Simulation summary

With DFT-PBE, we obtain for BaReO3 in P6_3/mmc a density of 7.992 g/cm³, a mean distance to the nearest neighbour of 2.197 Å, a lattice constant a of 5.772 Å, a lattice constant c of 5.351 Å and a mean distance from the Re site to its 6 nearest neighbours of 2.023 Å.

Calculations on AlTaS4 in Cmmm with DFT-PBEsol yield a density of 4.791 g/cm³, a mean distance to the nearest neighbour of 2.367 Å, a lattice constant a of 8.011 Å, a lattice constant b of 8.458 Å, a lattice constant c of 3.439 Å and a mean distance from the Ta site to its 6 nearest neighbours of 2.426 Å.

With DFT-PBE, we obtain for B3P2Sb in Imm2 a density of 4.381 g/cm³, a mean distance to the nearest neighbour of 2.006 Å, a lattice constant a of 3.372 Å, a lattice constant b of 10.13 Å, a lattice constant c of 4.798 Å and a mean distance from the B site to its 4 nearest neighbours of 2.078 Å.

Calculations on YAl3B2N6 in P3m1 with DFT-PBE yield a density of 3.741 g/cm³, a mean distance to the nearest neighbour of 1.768 Å, a lattice constant a of 3.058 Å, a lattice constant c of 15.10 Å and a mean distance from the Y site to its 4 nearest neighbours of 2.151 Å.

With DFT-PBEsol, we obtain for Y4AlN5 in I4/mmm a density of 5.604 g/cm³, a mean distance to the nearest neighbour of 2.236 Å, a lattice constant a of 3.387 Å, a lattice constant c of 23.39 Å and a mean distance from the Y site to its 6 nearest neighbours of 2.397 Å.

Calculations on HfCrC in Pnma with DFT-PBE yield a density of 10.04 g/cm³, a mean distance to the nearest neighbour of 2.068 Å, a lattice constant a of 9.438 Å, a lattice constant b of 3.086 Å, a lattice constant c of 5.507 Å and a mean distance from the Cr site to its 3 nearest neighbours of 1.967 Å.

Calculations on AuBiH4 in Cmmm with r2SCAN+D3(BJ) yield a density of 8.975 g/cm³, a mean distance to the nearest neighbour of 1.854 Å, a lattice constant a of 6.556 Å, a lattice constant b of 7.375 Å, a lattice constant c of 3.138 Å and a mean distance from the H site to its first shell of neighbours of 2.049 Å.

Calculations on L21 Ni2MnIn ((001) in-plane biaxial strain of -1.6%) with DFT-PBE yield a density of 8.631 g/cm³, a mean distance to the nearest neighbour of 2.619 Å, a shortest distance from In to its first shell of neighbours of 2.619 Å, a longest distance from In to its first shell of neighbours of 2.619 Å and a strain normal to the (001) plane of 3.026 %.

With DFT-PBEsol, we obtain for CdSTe4 in Pmn2_1 a density of 5.864 g/cm³, a mean distance to the nearest neighbour of 2.690 Å, a lattice constant a of 8.281 Å, a lattice constant b of 7.879 Å, a lattice constant c of 5.685 Å and a mean distance from the Te site to its first shell of neighbours of 2.721 Å.

Calculations on CaSn2O5 in Cmcm with DFT-r2SCAN yield a density of 5.172 g/cm³, a mean distance to the nearest neighbour of 2.061 Å, a lattice constant a of 3.950 Å, a lattice constant b of 10.81 Å, a lattice constant c of 10.75 Å and a mean distance from the Sn site to its first shell of neighbours of 2.000 Å.

Calculations on HfMo2N3 in C2/m (C2/m order with 50% unlike pairs) with DFT-PBEsol yield a density of 10.96 g/cm³, a mean distance to the nearest neighbour of 2.163 Å, a lattice constant a of 12.50 Å, a lattice constant b of 2.932 Å, a lattice constant c of 7.558 Å and a β of the conventional cell of 115.5 °.

With DFT-PBEsol, we obtain for CaPbTi2O6 in P4mm a density of 6.044 g/cm³, a mean distance to the nearest neighbour of 1.992 Å, a lattice constant a of 5.448 Å, a lattice constant c of 4.063 Å and a mean distance from the Ca site to its 12 nearest neighbours of 2.793 Å.

With DFT-PBEsol, we obtain for WReO6 in P4/mmm (initial symmetry Pmm2) a density of 7.122 g/cm³, a mean distance to the nearest neighbour of 1.886 Å, a lattice constant a of 3.787 Å, a lattice constant c of 7.577 Å and a shortest distance from W to another atom of 1.893 Å.

Measurements on LiAg (Pm-3m) find a density of 5.99 g/cm³ (CsCl type) and a = 3.174 Å (cubic). With DFT-PBE, we obtain for CsCl-type LiAg in Pm-3m a density of 5.993 g/cm³, a mean distance to the nearest neighbour of 2.744 Å, a lattice constant a of 3.169 Å and a mean distance from the Ag site to its 8 nearest neighbours of 2.744 Å.

With DFT-PBE, we obtain for SnPbGe2 in R3m a density of 6.164 g/cm³, a mean distance to the nearest neighbour of 2.718 Å, a lattice constant a of 4.475 Å, a lattice constant c of 21.96 Å and a mean distance from the Pb site to its 4 nearest neighbours of 2.767 Å.

Calculations on ScPd4AuZn2 in R-3m with DFT-PBE yield a density of 10.42 g/cm³, a mean distance to the nearest neighbour of 2.700 Å, a lattice constant a of 4.463 Å, a lattice constant c of 22.12 Å and a mean distance from the Sc site to its 8 nearest neighbours of 2.714 Å.